DFT results

At the r²SCAN+rVV10 level, BiSbTe3 in R3m shows a net magnetization of 0.0 Bohr magnetons per atom.
According to the bands' velocities (r²SCAN, with PBEsol's spin-orbit correction), Y2PPo in R-3m has a r2SCAN plasma energy including any spin-orbit correction of 3.56 eV.
According to HSE06, strontium orthostannate in Cmce has a net magnetization of 0.0 Bohr magnetons per atom.
According to r²SCAN+rVV10, with independent particles, CuHf4N3 in R-3m has an extinction coefficient κ of the film at a wavelength of 193 nm of 1.62 and a refractive index n of the film at 193 nm of 2.17.